Simulation summary

a symmetry test for polarity (on r2SCAN's structure) predicts that BiScO4 [P2/c] has a theoretical polarization switching field of 0 MV/cm.